Computed values

| compound | symmetry | functional | cell volume per atom [Å^3/atom] |
|---|---|---|---|
| N2O11Sr2Ti6 | Cm | DFT-r2SCAN | 12 |
| C2ScSe2Y3 | P3m1 | DFT-r2SCAN | 19 |
| Ge3La8STe4 | R-3m | r²SCAN+rVV10 | 32 |
| C2NaO6Rb2 | R-3m | DFT-r2SCAN | 15 |
| Al4Co3Zn | P4/mmm | DFT-r2SCAN | 12 |
| Au4Pd3Y2 | C2/m | DFT-r2SCAN | 18 |
| AlBaMg11 | C2/m | DFT-r2SCAN | 25 |
| Br6NpRb2Tl | P2_1/c | r²SCAN+U | 40 |
| Ba2IrAgN | P4/mmm | r²SCAN+rVV10 | 25 |
| At2H4N | P4_2/nmc | r²SCAN+rVV10 | 22 |
| PtTe4V | P2/m | r²SCAN+rVV10 | 26 |
| CaCoLa4 | P2_1/m | DFT-r2SCAN | 35 |
| MoNi3Pt | P-1 | DFT-r2SCAN | 12 |
| Te3Zr2 | C2/m | r²SCAN+rVV10 | 28 |
| Sm3Os | Pnma | DFT-r2SCAN | 28 |
| AlB6Sc2 | Pbam | DFT-r2SCAN | 10 |